r2SCAN+rVV10 gives Ca2In2Te5 (P-3m1, trigonal) a lattice thermal conductivity κ_a at 300 K from r2SCAN BTE calculations of 4.14 W/(m·K), a b-axis lattice thermal conductivity at 300 K from the Boltzmann transport equation with r2SCAN of 4.14 W/(m·K), a κ_L along c at 300 K (r2SCAN-BTE) of 0.91 W/(m·K), a phonon MFP at 50% of cumulative κ_L at 300 K from the Boltzmann transport equation with r2SCAN of 41.6 nm, an isotropic average of the lattice thermal conductivity tensor at 300 K without isotopic disorder (phonon Boltzmann equation, r2SCAN meta-GGA) of 3.12 W/(m·K) and a four-phonon scattering rate of heat-carrying phonons normalized to their total rate at 300 K (Boltzmann equation, r2SCAN functional) of 18.3 %. r2SCAN+rVV10 gives MgCdSe2 (P-4m2, tetragonal) a lattice thermal conductivity κ_a at 300 K from r2SCAN BTE calculations of 7.21 W/(m·K), a b-axis lattice thermal conductivity at 300 K from the Boltzmann transport equation with r2SCAN of 7.21 W/(m·K), a κ_L along c at 300 K (r2SCAN-BTE) of 6.00 W/(m·K), a phonon MFP at 50% of cumulative κ_L at 300 K from the Boltzmann transport equation with r2SCAN of 71.8 nm, an isotropic average of the lattice thermal conductivity tensor at 300 K without isotopic disorder (phonon Boltzmann equation, r2SCAN meta-GGA) of 7.02 W/(m·K) and a four-phonon scattering rate of heat-carrying phonons normalized to their total rate at 300 K (Boltzmann equation, r2SCAN functional) of 21.6 %. r2SCAN gives SrLu2S4 (Pnma, orthorhombic) a lattice thermal conductivity κ_a at 300 K from r2SCAN BTE calculations of 1.91 W/(m·K), a b-axis lattice thermal conductivity at 300 K from the Boltzmann transport equation with r2SCAN of 4.50 W/(m·K), a κ_L along c at 300 K (r2SCAN-BTE) of 2.45 W/(m·K), a phonon MFP at 50% of cumulative κ_L at 300 K from the Boltzmann transport equation with r2SCAN of 40.1 nm, an isotropic average of the lattice thermal conductivity tensor at 300 K without isotopic disorder (phonon Boltzmann equation, r2SCAN meta-GGA) of 2.97 W/(m·K) and a four-phonon scattering rate of heat-carrying phonons normalized to their total rate at 300 K (Boltzmann equation, r2SCAN functional) of 5.7 %. r2SCAN gives Sr2Sc2O5 (Pbam, orthorhombic) a lattice thermal conductivity κ_a at 300 K from r2SCAN BTE calculations of 2.66 W/(m·K), a b-axis lattice thermal conductivity at 300 K from the Boltzmann transport equation with r2SCAN of 2.36 W/(m·K), a κ_L along c at 300 K (r2SCAN-BTE) of 2.70 W/(m·K), a phonon MFP at 50% of cumulative κ_L at 300 K from the Boltzmann transport equation with r2SCAN of 4.9 nm, an isotropic average of the lattice thermal conductivity tensor at 300 K without isotopic disorder (phonon Boltzmann equation, r2SCAN meta-GGA) of 2.58 W/(m·K) and a four-phonon scattering rate of heat-carrying phonons normalized to their total rate at 300 K (Boltzmann equation, r2SCAN functional) of 11.9 %. r2SCAN predicts that CaTeO3 (R-3) has a lattice thermal conductivity κ_a at 300 K from r2SCAN BTE calculations of 1.72 W/(m·K), a b-axis lattice thermal conductivity at 300 K from the Boltzmann transport equation with r2SCAN of 1.72 W/(m·K), a κ_L along c at 300 K (r2SCAN-BTE) of 2.01 W/(m·K), a phonon MFP at 50% of cumulative κ_L at 300 K from the Boltzmann transport equation with r2SCAN of 26.3 nm, an isotropic average of the lattice thermal conductivity tensor at 300 K without isotopic disorder (phonon Boltzmann equation, r2SCAN meta-GGA) of 1.82 W/(m·K) and a four-phonon scattering rate of heat-carrying phonons normalized to their total rate at 300 K (Boltzmann equation, r2SCAN functional) of 14.6 %. r2SCAN predicts that Ca3Ga2N4 (C2/c) has a lattice thermal conductivity κ_a at 300 K from r2SCAN BTE calculations of 4.40 W/(m·K), a b-axis lattice thermal conductivity at 300 K from the Boltzmann transport equation with r2SCAN of 4.42 W/(m·K), a κ_L along c at 300 K (r2SCAN-BTE) of 5.26 W/(m·K), a phonon MFP at 50% of cumulative κ_L at 300 K from the Boltzmann transport equation with r2SCAN of 43.7 nm, an isotropic average of the lattice thermal conductivity tensor at 300 K without isotopic disorder (phonon Boltzmann equation, r2SCAN meta-GGA) of 4.73 W/(m·K) and a four-phonon scattering rate of heat-carrying phonons normalized to their total rate at 300 K (Boltzmann equation, r2SCAN functional) of 10.6 %. r2SCAN+rVV10 gives Hf2N2S (Immm, orthorhombic) a lattice thermal conductivity κ_a at 300 K from r2SCAN BTE calculations of 19.36 W/(m·K), a b-axis lattice thermal conductivity at 300 K from the Boltzmann transport equation with r2SCAN of 17.91 W/(m·K), a κ_L along c at 300 K (r2SCAN-BTE) of 8.11 W/(m·K), a phonon MFP at 50% of cumulative κ_L at 300 K from the Boltzmann transport equation with r2SCAN of 63.5 nm, an isotropic average of the lattice thermal conductivity tensor at 300 K without isotopic disorder (phonon Boltzmann equation, r2SCAN meta-GGA) of 15.22 W/(m·K) and a four-phonon scattering rate of heat-carrying phonons normalized to their total rate at 300 K (Boltzmann equation, r2SCAN functional) of 13.0 %. r2SCAN gives UTiNb2O10 (Fddd, orthorhombic) a lattice thermal conductivity κ_a at 300 K from r2SCAN BTE calculations of 3.18 W/(m·K), a b-axis lattice thermal conductivity at 300 K from the Boltzmann transport equation with r2SCAN of 2.87 W/(m·K), a κ_L along c at 300 K (r2SCAN-BTE) of 2.09 W/(m·K), a phonon MFP at 50% of cumulative κ_L at 300 K from the Boltzmann transport equation with r2SCAN of 5.9 nm, an isotropic average of the lattice thermal conductivity tensor at 300 K without isotopic disorder (phonon Boltzmann equation, r2SCAN meta-GGA) of 2.72 W/(m·K) and a four-phonon scattering rate of heat-carrying phonons normalized to their total rate at 300 K (Boltzmann equation, r2SCAN functional) of 11.0 %. r2SCAN+rVV10 gives SiSe2 (P-3m1) a lattice thermal conductivity κ_a at 300 K from r2SCAN BTE calculations of 19.34 W/(m·K), a b-axis lattice thermal conductivity at 300 K from the Boltzmann transport equation with r2SCAN of 19.34 W/(m·K), a κ_L along c at 300 K (r2SCAN-BTE) of 2.18 W/(m·K), a phonon MFP at 50% of cumulative κ_L at 300 K from the Boltzmann transport equation with r2SCAN of 36.4 nm, an isotropic average of the lattice thermal conductivity tensor at 300 K without isotopic disorder (phonon Boltzmann equation, r2SCAN meta-GGA) of 14.06 W/(m·K) and a four-phonon scattering rate of heat-carrying phonons normalized to their total rate at 300 K (Boltzmann equation, r2SCAN functional) of 3.5 %. r2SCAN+rVV10 gives BeZnGe2As4 (I-42m, tetragonal) (remark: without scattering by electrons) a lattice thermal conductivity κ_a at 300 K from r2SCAN BTE calculations of 32.75 W/(m·K), a b-axis lattice thermal conductivity at 300 K from the Boltzmann transport equation with r2SCAN of 32.75 W/(m·K), a κ_L along c at 300 K (r2SCAN-BTE) of 24.99 W/(m·K), an isotropic average of the lattice thermal conductivity tensor at 300 K without isotopic disorder (phonon Boltzmann equation, r2SCAN meta-GGA) of 31.78 W/(m·K) and a κ_L along the highest-κ direction at 300 K (r2SCAN, BTE) of 32.75 W/(m·K). r2SCAN gives MgTeO4 (Pbcn, orthorhombic) a lattice thermal conductivity κ_a at 300 K from r2SCAN BTE calculations of 7.17 W/(m·K), a b-axis lattice thermal conductivity at 300 K from the Boltzmann transport equation with r2SCAN of 6.41 W/(m·K), a κ_L along c at 300 K (r2SCAN-BTE) of 10.30 W/(m·K), a phonon MFP at 50% of cumulative κ_L at 300 K from the Boltzmann transport equation with r2SCAN of 47.2 nm, an isotropic average of the lattice thermal conductivity tensor at 300 K without isotopic disorder (phonon Boltzmann equation, r2SCAN meta-GGA) of 8.11 W/(m·K) and a four-phonon scattering rate of heat-carrying phonons normalized to their total rate at 300 K (Boltzmann equation, r2SCAN functional) of 2.9 %. r2SCAN predicts that Cu2MgSnTe4 (I-42m, tetragonal) has a lattice thermal conductivity κ_a at 300 K from r2SCAN BTE calculations of 6.37 W/(m·K), a b-axis lattice thermal conductivity at 300 K from the Boltzmann transport equation with r2SCAN of 6.37 W/(m·K), a κ_L along c at 300 K (r2SCAN-BTE) of 5.32 W/(m·K), a phonon MFP at 50% of cumulative κ_L at 300 K from the Boltzmann transport equation with r2SCAN of 115.0 nm, an isotropic average of the lattice thermal conductivity tensor at 300 K without isotopic disorder (phonon Boltzmann equation, r2SCAN meta-GGA) of 6.12 W/(m·K) and a four-phonon scattering rate of heat-carrying phonons normalized to their total rate at 300 K (Boltzmann equation, r2SCAN functional) of 18.3 %.